At the RPBE+D3 level, cubic Al3Ag (111) in #221 (slab thickness = 9.4 Å) (remark: doubtful: it includes the strain energy of another functional's geometry) shows a surface energy of 0.88 J/m².

According to PBEsol, beta-cobalt monoaluminide (110) (slab thickness = 10.0 Å) has a surface energy of 2.43 J/m².

At the PBEsol level, the (111) surface of L12 MnNi3 in Pm-3m (4.0 Å film) shows a surface energy of 2.39 J/m².

In the lab, Fe2O3 (R-3c) shows a mean surface energy of 1.35 J/m² (300 K). According to LDA, rhombohedral diiron trioxide (0001) in #167 (slab thickness = 6.6 Å) (remark: doubtful: it includes the strain energy of another functional's geometry) has a surface energy of 1.93 J/m².

According to PBE, the (11-20) surface of nickeline (NiAs) in P63/mmc (7.3 Å film) has a surface energy of 0.89 J/m².

According to PBEsol, trigonal TaWN2 (11-20) in #156 (slab thickness = 4.5 Å) has a surface energy of 1.59 J/m².

Measurements on TiO2 (rutile, P42/mnm) find a mean surface energy of 2.2 J/m² (anhydrous surface). At the PBEsol level, titanium(IV) oxide-II (010) (slab thickness = 5.5 Å) shows a surface energy of 0.97 J/m².

At the SevenNet-0 (machine-learned potential) level, hexagonal Hg3Li (0001) in #194 (slab thickness = 9.6 Å) shows a surface energy of 0.16 J/m².

In the lab, LiF (Fm-3m) shows a surface energy of 0.34 J/m² (single crystal, solid-vapour). At the SevenNet-0 (machine-learned potential) level, lithium fluoride (110) (slab thickness = 4.3 Å) shows a surface energy of 0.76 J/m².

In experiments on W (Im-3m), the mean surface energy is 2.9 J/m². According to PBE, wolfram (110) (slab thickness = 11.2 Å) has a surface energy of 3.36 J/m².

At the BLYP level, orthorhombic ordered Hf0.5Ti0.5Si2 (010) in #38 (slab thickness = 5.4 Å) (remark: doubtful: it includes the strain energy of another functional's geometry) shows a surface energy of 1.48 J/m².

At the Tersoff (force field) level, the (100) surface of Si5C in Imm2 (7.1 Å film) shows a surface energy of 1.25 J/m².